DFT results

1. 6-layer stack of H-MoTe2 in AbA BcB CaC AbA BcB CaC stacking, sites labeled bottom to top, uppercase for anions and lowercase for cations: HSE06 on r2SCAN+rVV10 geometries (remark: not checked against measurements) layer-projected weight of the conduction band minimum (CBM) on layer 5 from the bottom 2 %, layer-projected weight of the conduction band minimum (CBM) on layer 6 from the bottom 0.00 %